Compound	Symmetry	System	Functional	Remark	Net spin moment of the cell [μB]	Largest spin moment on one atom [μB]
ordered Na0.5Li0.5NbO3	No. 146	substitutional Mg impurity at the Li site (Mg_Li), 1 in 4	GGA-PBE	doubtful	0.023	0.005
ordered W0.25Mo0.75S0.75Se1.25	No. 156	substitutional As impurity at the Se site (As_Se) (site 3 of 5), 20% As	HSE06 hybrid DFT	doubtful	0.119	0.078
InGaS3	R3c	Pb substituting for Ga, 1 in 8	BLYP	doubtful	0.003	0.000
TiGeO4	Cmmm	neutral Ge vacancy, 24-atom cell	GGA-PBE	-	4	1.053
Ge3Si3N8	P-6	C substituting for N (next to 3 Si), 1 in 16	PBE+D3(BJ)	-	0.999	0.362
SiO2	No. 1	substitutional Al impurity at the Si site (Al_Si) (site 3 of 4), 1 in 16	GGA-PBEsol	-	0.999	0.282
W3MoO12	P4	neutral W vacancy (site 2 of 3), 32-atom cell	GGA-PBE	doubtful	6	1.222
ordered Mg3Sb0.5As1.5	No. 8	neutral Mg vacancy (V_Mg) (site 6 of 6), 30-atom cell	r2SCAN meta-GGA	doubtful	0.330	0.019